InBiS2 (space group R3m)
functional: DFT (PBEsol)
cell volume per atom: 25.8 Å³ per atom